## monoclinic Cd2S2SeTe3Zn4 in Cm
vdW-DF-C09 results
mixing energy relative to CdZn2STe2 and CdZn2SSe2 in the P3m1 structure: 4.972 meV/atom